Crystal; System; Functional; Remark; ⁷¹Ga quadrupole coupling C_Q (eQV_zz/h) [MHz]; η_Q
low-density amorphous InGaZnO4 (5.24 g/cm³); Ga atom (bonded to 4 O at 1.83 to 1.89 Å), undefected host, quenched structure no. 8; r2SCAN; "such values missed their lab check; a learned potential made the glass"; 15.6; 0.69